Ru [Fm$\bar{3}$m, cubic], (111)[11$\bar{2}$] shear test under a steady hydrostatic tensile preload of 2 GPa, otherwise free to deform, stress and strain zeroed after preloading
functional: r2SCAN
enthalpy of deformation (1.4% strain in shear): 1.3 meV/atom
enthalpy of deformation (3.5% strain in shear): 7.7 meV/atom
enthalpy of deformation (7% strain in shear): 30.6 meV/atom